Simulation summary

ZrCp(NMe2)3 adsorbed on a free monolayer of WSe2, coverage 0.66 per nm², intact | r²SCAN+rVV10 | d_min(H_ads···Se_surf), nonbonded: 2.91 Å | largest Δr(Zr–C) upon adsorption: -0.053 Å | largest Δr(Zr–N) upon adsorption: 0.024 Å